TiVC (R3m) | MACE-MPA-0 (machine-learned potential) (remark: without LO-TO splitting) | highest phonon wavenumber at q = 0 (without LO–TO splitting): 566 cm⁻¹